| compound | system | functional | remark | average electrostatic potential at the atoms of layer 2 relative to those of layer 1 (layers numbered from the bottom) [mV] | average electrostatic potential at the atoms of layer 3 relative to those of layer 2 (layers numbered from the bottom) [mV] | average electrostatic potential at the atoms of layer 4 relative to those of layer 3 (layers numbered from the bottom) [mV] |
|---|---|---|---|---|---|---|
| a 4-layer stack of BN in Ab Bc Ca Bc stacking | sites lettered from the bottom, anions in capitals | optB86b-vdW | not checked against measurements | 163.0 | 139.7 | -156.7 |